Computed values

According to r2SCAN meta-GGA, Co<sub>2</sub>NiGe<sub>2</sub> (P4/mbm, tetragonal) (under an applied pressure of 5 GPa) has a unit cell dimension a of 6.607 angstrom, a cell parameter along the c axis of 2.668 angstrom, a crystallographic density D<sub>x</sub> of 9.178 g/cm³, a mean nearest-neighbor separation of 2.346 angstrom, a minimum first-shell coordination distance d<sub>min</sub> of Co of 2.311 angstrom and a distance from cobalt to the furthest atom in its first coordination sphere of 2.879 angstrom. At the HSE06 hybrid DFT level, CsSrCaO6I (R3) shows a unit cell dimension a of 5.935 angstrom, a cell parameter along the c axis of 16.82 angstrom, a crystallographic density D<sub>x</sub> of 4.694 g/cm³ and a mean nearest-neighbor separation of 2.066 angstrom. At the r2SCAN meta-GGA level, RhCu4Al5 (C2/m) (+4.5% biaxial strain in the (010) plane) shows a unit cell dimension a of 12.63 angstrom, a unit-cell parameter b of 3.907 angstrom, a cell parameter along the c axis of 7.099 angstrom, a crystallographic density D<sub>x</sub> of 5.550 g/cm³, a mean nearest-neighbor separation of 2.511 angstrom and a minimum first-shell coordination distance d<sub>min</sub> of Cu of 2.498 angstrom. At the r2SCAN meta-GGA level, Al<sub>4</sub>Co<sub>3</sub>Rh (P4/mmm, tetragonal) (under uniaxial strain of +1.5% in the [001] direction) shows a unit cell dimension a of 2.856 angstrom, a cell parameter along the c axis of 11.61 angstrom, a crystallographic density D<sub>x</sub> of 6.800 g/cm³, a mean nearest-neighbor separation of 2.473 angstrom, a minimum first-shell coordination distance d<sub>min</sub> of Rh of 2.556 angstrom and a distance from rhodium to the furthest atom in its first coordination sphere of 2.970 angstrom. At the r2SCAN meta-GGA level, Al<sub>3</sub>Cu<sub>3</sub>Ag<sub>2</sub>Ni<sub>2</sub> (Cm, monoclinic) (under an applied pressure of 3 GPa) shows a unit cell dimension a of 12.43 angstrom, a unit-cell parameter b of 3.872 angstrom, a cell parameter along the c axis of 6.007 angstrom, a crystallographic density D<sub>x</sub> of 7.427 g/cm³, a mean nearest-neighbor separation of 2.416 angstrom and a minimum first-shell coordination distance d<sub>min</sub> of Cu of 2.324 angstrom. According to r2SCAN meta-GGA, LuHOSe (P2<sub>1</sub>/m, monoclinic) has a unit cell dimension a of 5.602 angstrom, a unit-cell parameter b of 3.929 angstrom, a cell parameter along the c axis of 6.337 angstrom, a crystallographic density D<sub>x</sub> of 7.073 g/cm³, a mean nearest-neighbor separation of 1.748 angstrom and a lattice parameter β (conventional cell) of 114.2 deg. According to r2SCAN meta-GGA, Nb<sub>4</sub>Ti<sub>3</sub>N<sub>7</sub> (R-3m, rhombohedral) has a unit cell dimension a of 3.047 angstrom, a cell parameter along the c axis of 53.41 angstrom, a crystallographic density D<sub>x</sub> of 7.115 g/cm³, a mean nearest-neighbor separation of 2.162 angstrom, a minimum first-shell coordination distance d<sub>min</sub> of Ti of 2.120 angstrom and a distance from titanium to the furthest atom in its first coordination sphere of 2.138 angstrom. At the r2SCAN meta-GGA level, V9Nb2 (C2/m) shows a unit cell dimension a of 14.35 angstrom, a unit-cell parameter b of 4.273 angstrom, a cell parameter along the c axis of 5.089 angstrom, a crystallographic density D<sub>x</sub> of 6.856 g/cm³, a mean nearest-neighbor separation of 2.588 angstrom and a lattice parameter β (conventional cell) of 90.23 deg. According to HSE06 hybrid DFT, BaLa2O4 (Cmcm) has a unit cell dimension a of 3.621 angstrom, a unit-cell parameter b of 12.00 angstrom, a cell parameter along the c axis of 11.78 angstrom, a crystallographic density D<sub>x</sub> of 6.218 g/cm³ and a mean nearest-neighbor separation of 2.434 angstrom. According to DFT (PBEsol), SnGe<sub>4</sub>Si<sub>7</sub> (Cm, monoclinic) (-1% equibiaxial strain in (010)) has a unit cell dimension a of 14.53 angstrom, a unit-cell parameter b of 3.961 angstrom, a cell parameter along the c axis of 9.353 angstrom, a crystallographic density D<sub>x</sub> of 3.889 g/cm³, a mean nearest-neighbor separation of 2.382 angstrom and a minimum first-shell coordination distance d<sub>min</sub> of Si of 2.322 angstrom. At the r2SCAN+D3(BJ) level, C<sub>16</sub>H<sub>4</sub>Cl<sub>4</sub>N<sub>4</sub> (P-1, triclinic) (-0.5% equibiaxial strain in (010)) shows a unit cell dimension a of 5.721 angstrom, a unit-cell parameter b of 6.156 angstrom, a cell parameter along the c axis of 10.35 angstrom, a crystallographic density D<sub>x</sub> of 1.875 g/cm³, a mean nearest-neighbor separation of 1.318 angstrom and a minimum first-shell coordination distance d<sub>min</sub> of H of 1.081 angstrom. At the r2SCAN meta-GGA level, Nb<sub>3</sub>TiSi<sub>2</sub>Sn<sub>2</sub> (P3m1, trigonal) shows a unit cell dimension a of 3.631 angstrom, a cell parameter along the c axis of 13.35 angstrom, a crystallographic density D<sub>x</sub> of 6.757 g/cm³ and a mean nearest-neighbor separation of 2.592 angstrom.